DFT results

With ωB97X-D3(BJ), we obtain for the gas-phase reaction CoCp2 + Si(OH)3(Si(OH)3) → Co(Si(OH)3)Cp + Si(OH)3(cyclo[CHCHCHCHCH]) (second reactant: a molecular model of an oxygen vacancy, which is an Si-Si bond; surface modeled: silica) (remark: another of the model's groups binds in the highest saddle, which may lie too low) a transition-state entropy at 298 K and 1 bar (relative to the separated reactants, doublet path, step 2 of 2) of -220.7 J/(mol K) and a zero-point contribution to the transition-state enthalpy (relative to the separated reactants, doublet path, step 2 of 2) of 12.7 kJ/mol.